First-principles data

Within HSE06, In3TaS4 (I-43m, cubic) is found to have a computed minimum vertical gap between the valence and conduction bands of 2.83 eV, a crystallographic density Dx of 4.79 g/cc and a formation energy ΔEcp relative to the most competing phases of 188 meV/atom. Within r2SCAN, CaSn2O4 (Imma) is found to have a bulk modulus B of 77 GPa. the TiV2C2 (01-18) surface (R-3m, rhombohedral) was studied in LDA, where its surface energy σ equals 2.74 J/m². Within r2SCAN+rVV10, P4S3 (Pnma) is found to have a shear modulus G of 6 GPa and a Young's modulus of elasticity of 15 GPa. ScIn2Te4 (Cmmm, orthorhombic) was studied in r2SCAN, where its net magnetic moment μ equals 0.00 μB/atom. Within HSE06+D3, CaSnS2 (P2_1/m, monoclinic) is found to have a computed bandgap energy of 0.74 eV. Ni8Pt8B (I4/mmm, tetragonal) was studied in r2SCAN, where its shear modulus G equals 83 GPa and its Young's modulus of elasticity equals 221 GPa. Within r2SCAN+rVV10, Ra2Ba2O(O2)3 (Cmmm, orthorhombic) is found to have a ΔEf of -2.17 eV atom⁻¹. Li9Co8Al19 (P-31m) was studied in r2SCAN, where its crystallographic density Dx equals 3.84 g/cc, its formation energy ΔEcp relative to the most competing phases equals 56 meV/atom, its cohesive energy per atom equals 3.64 eV atom⁻¹ and its density of states at the Fermi level equals 0.42 per eV per atom. Mg3Ge3V2O12 (I2_12_12_1, orthorhombic) (ion: Li, by: interstitial, directions: 1) was studied in r2SCAN+U (on a learned potential's structures, which DFT didn't relax again where its forces were small, with any size correction from that potential's own relaxations), where its interstitial Li migration barrier along the lowest-energy path equals 3.24 eV. the TaW2Mo2 (01-15) surface (R-3m, rhombohedral) was studied in r2SCAN, where its WF equals 4.66 eV. Within r2SCAN+U+rVV10, CuV2O6 (Pbam, orthorhombic) is found to have a net magnetic moment μ of 0.00 μB/atom.